Computed values

r2SCAN gives Ge1 N1 O2 Y1 (space group I2_12_12_1, orthorhombic) (remark: doubtful) an orientationally averaged effective hole mass (harmonic average) of 1.502 m0.

PBEsol predicts that Ge1 Ir1 Mn1 Mo1 (space group F-43m, cubic) (remark: doubtful) has an E_form of -0.19 eV/atom.

MACE-MPA-0 (machine-learned potential) predicts that Ca4As2ClI (space group R-3m) (R-3m order with 20% unlike pairs) has an average volume per atom of 30.4 A^3/atom.

GLLB-SC predicts that Al2 Cu4 In2 S6 Se1 Te1 (space group P1, triclinic) (pressure: 0.5 GPa) has a calculated energy band gap of 1.92 eV.

LDA predicts that Cd2ZnS2Se (space group P3m1) (remark: without LO-TO splitting) has a maximum zone-center phonon frequency (no LO-TO splitting) of 318 cm⁻¹.

PBEsol predicts that Nd1 Pd2 Sn2 (space group I4/mmm, tetragonal) (-1% [100] uniaxial strain) has an average volume per atom of 22.2 A^3/atom.

OFR2 predicts that Ga6 N1 Sb5 (space group P3m1, trigonal) has a calculated energy band gap of 0.00 eV.

MEAM (force field) gives Co13 Fe3 (space group Amm2, orthorhombic) a polycrystalline shear modulus in the Voigt-Reuss-Hill approximation of 76.37 GPa, a VRH Young's modulus of 203.4 GPa, an isotropic Poisson ratio (VRH) of 0.331, a longitudinal wave speed c_L in a polycrystal of 5.929 km/s, a v_t (polycrystal) of 2.977 km/s and a Θ_D (elastic) of 443.7 K.

PET-OMAD-S+D3(BJ) (machine-learned potential) gives As4 Ga4 Hg1 Se1 (space group R3m, rhombohedral) an E_form of -0.24 eV/atom.

r2SCAN predicts that As4 Bi1 La5 (space group I4/mmm, tetragonal) has a unit-cell edge length a of 4.456 angstrom, a c-axis lattice parameter of 31.41 angstrom, a ρ of 6.407 g/cm^3 and an average nearest-neighbor distance of 3.082 angstrom.

BEEF-vdW predicts that PbSi6CGe6 (space group Cm) has an average volume per atom of 21.1 A^3/atom.

MACE-MPA-0 (machine-learned potential) gives Ag2AlGaO4 (space group C2/m) a compression modulus of 148 GPa.